{"compound": "BFO", "space_group": "Pca2₁", "method": "QSGW", "least direct gap by QSGW [eV]": 15.01}
{"compound": "Ba₆CoO₁₈Sc₂Ta₃", "space_group": "R3̄m", "method": "QSGW", "least direct gap by QSGW [eV]": 5.07}
{"compound": "ordered Hg₀.₅Zn₀.₅SiAs₂", "space_group": "I4̄", "method": "QSGW", "least direct gap by QSGW [eV]": 1.85}
{"compound": "HgTi2O5", "space_group": "P-1", "method": "QSGW", "least direct gap by QSGW [eV]": 5.51}
{"compound": "Cd₅HgO₆", "space_group": "C2/m", "method": "QSGW", "least direct gap by QSGW [eV]": 1.20}
{"compound": "LaBiO4", "space_group": "Cmc21", "method": "QSGW", "least direct gap by QSGW [eV]": 3.77}
{"compound": "Al₂GeN₄Zn", "space_group": "I4̄2m", "method": "QSGW", "least direct gap by QSGW [eV]": 5.45}
{"compound": "brookite O₂Ti", "space_group": "Pbca", "measured": "band gap 3.2 eV (brookite, approximate)", "method": "QSGW", "least direct gap by QSGW [eV]": 4.78}
{"compound": "Be₂N₃V", "space_group": "Cc", "method": "QSGW", "least direct gap by QSGW [eV]": 3.35}
{"compound": "FGaO₄Se", "space_group": "C2/c", "method": "QSGW", "least direct gap by QSGW [eV]": 8.04}
{"compound": "RhSeSi", "space_group": "P2₁/c", "method": "QSGW", "least direct gap by QSGW [eV]": 1.17}